K3AgSn3Se8 (P4/nbm) by r²SCAN+rVV10 → density 4.60 g/cm³, decomposition energy ΔE<sub>d</sub> (compound minus competing phases) 1 meV/atom, cohesive energy per atom 3.32 eV per atom [expt.: density 4.592 g/cm³ (tetragonal, single crystal, calculated from X-ray cell)]
LiMg24Ni7O32 (P4/mmm) by r²SCAN+U → density 4.27 g/cm³, decomposition energy ΔE<sub>d</sub> (compound minus competing phases) 4 meV/atom
Sr<sub>4</sub>CdO<sub>5</sub> (R-3m) by r2SCAN → density 5.56 g/cm³, decomposition energy ΔE<sub>d</sub> (compound minus competing phases) 15 meV/atom, cohesive energy per atom 4.87 eV per atom
Sb<sub>4</sub>TeS<sub>2</sub> (R-3m) by r²SCAN+D4 → density 5.70 g/cm³, decomposition energy ΔE<sub>d</sub> (compound minus competing phases) 87 meV/atom, N(E<sub>F</sub>) 0.06 per eV per atom
Ni<sub>3</sub>SiH (Pm-3m) by r2SCAN → density 7.72 g/cm³, cohesive energy per atom 4.50 eV per atom, N(E<sub>F</sub>) 0.719 per eV per atom
In<sub>4</sub>Ge<sub>2</sub>O<sub>8</sub>(OH)F<sub>3</sub> (Pc) by r2SCAN → density 5.63 g/cm³, decomposition energy ΔE<sub>d</sub> (compound minus competing phases) 10 meV/atom, cohesive energy per atom 4.51 eV per atom
Ta<sub>3</sub>As (P4<sub>2</sub>/nbc), ISPIN = 1 by r2SCAN → density 14.97 g/cm³, cohesive energy per atom 7.09 eV per atom, N(E<sub>F</sub>) 0.473 per eV per atom
Ca<sub>7</sub>Ge<sub>6</sub> (Pnma) by r2SCAN → density 3.57 g/cm³, decomposition energy ΔE<sub>d</sub> (compound minus competing phases) 14 meV/atom, cohesive energy per atom 3.65 eV per atom, N(E<sub>F</sub>) 0.42 per eV per atom
AgBiF<sub>4</sub> (I4<sub>1</sub>/amd) by r²SCAN+rVV10 → density 7.30 g/cm³, decomposition energy ΔE<sub>d</sub> (compound minus competing phases) 31 meV/atom, cohesive energy per atom 3.69 eV per atom
Fe<sub>3</sub>Co<sub>3</sub>Si<sub>2</sub> (R3m) by r²SCAN+rVV10 → density 7.72 g/cm³, decomposition energy ΔE<sub>d</sub> (compound minus competing phases) -3 meV/atom, cohesive energy per atom 5.32 eV per atom, N(E<sub>F</sub>) 0.18 per eV per atom
KCuTe (P6<sub>3</sub>/mmc) by r²SCAN+rVV10 → density 4.56 g/cm³, decomposition energy ΔE<sub>d</sub> (compound minus competing phases) 2 meV/atom, cohesive energy per atom 3.21 eV per atom
Nb<sub>48</sub>InSi<sub>15</sub> (P1) by r2SCAN → density 7.55 g/cm³, decomposition energy ΔE<sub>d</sub> (compound minus competing phases) 30 meV/atom, cohesive energy per atom 6.39 eV per atom, N(E<sub>F</sub>) 0.61 per eV per atom